First-principles data

Rh5Co7 (P3m1) by vdW-DF-cx -> density of states within about 0.4 eV of the Fermi level 1.269 states/eV per atom, spin polarisation near the Fermi level -11.56 %, largest spin moment on one atom 1.838 μB
La2RuPt3As4 (P-4m2, No. 115), neutral vacancy on the As sublattice (V_As) (site 2 of 3), 30-atom cell by HSE06 -> density of states within about 0.4 eV of the Fermi level 0.406 states/eV per atom
Mg14NiSn (Amm2, No. 38), neutral interstitial Sn (Sn_i), 32-atom cell by LAK -> density of states within about 0.4 eV of the Fermi level 0.369 states/eV per atom
Pt6Zn8Al (R-3) by LDA -> density of states within about 0.4 eV of the Fermi level 0.370 states/eV per atom
VCrIr6 (P-6m2, No. 187), neutral vacancy on the Ir sublattice (v_Ir) (site 1 of 2), 24-atom cell by optB86b-vdW -> density of states within about 0.4 eV of the Fermi level 0.732 states/eV per atom
Zr2MoAu (P4/mmm) by HSE06 -> density of states within about 0.4 eV of the Fermi level 0.621 states/eV per atom
Cu3NiSe4 (P-43m, No. 215) by AM05 -> density of states within about 0.4 eV of the Fermi level 0.842 states/eV per atom
CaPd12Sn3 (P4/mmm) by HSE06 -> density of states within about 0.4 eV of the Fermi level 0.304 states/eV per atom, shear modulus (Hill average) 54.98 GPa, Young's modulus (Hill average) 145.9 GPa, elastic constant C11 195.7 GPa, elastic constant C12 109.5 GPa, elastic constant C13 115.8 GPa
FeRuGa (Pm, No. 6) by r2SCAN -> density of states within about 0.4 eV of the Fermi level 0.525 states/eV per atom, spin polarisation near the Fermi level -31.07 %, largest spin moment on one atom 3.189 μB, energy of mixing from Fe2Ga and Ru2Ga in the Cmcm structure -37.61 meV/atom
Ta2WGe6 (C222, No. 21) by PBEsol -> density of states within about 0.4 eV of the Fermi level 0.329 states/eV per atom
NbCo4Ag (F-43m, No. 216), neutral Co on the Ag site (Co_Ag), 24-atom cell by r²SCAN+rVV10 -> density of states within about 0.4 eV of the Fermi level 0.997 states/eV per atom, spin polarisation near the Fermi level -50.83 %, net spin moment of the cell 24.75 μB, largest spin moment on one atom 1.813 μB
Pt4Pd5Ge4 (I4/m, No. 87) by PBEsol -> density of states within about 0.4 eV of the Fermi level 0.340 states/eV per atom, shear modulus (Hill average) 47.80 GPa, Young's modulus (Hill average) 132.1 GPa, elastic constant C11 220.6 GPa, elastic constant C12 151.4 GPa, elastic constant C13 168.4 GPa